ordered GaP₀.₂₅As₀.₇₅ (Pc), +3% biaxial strain in the (010) plane / DFT (PBEsol) / average volume per atom: 23.0 A^3/atom
rock-salt BaO (Fm-3m) / PET-OMat-S (machine-learned potential) / average volume per atom: 22.1 A^3/atom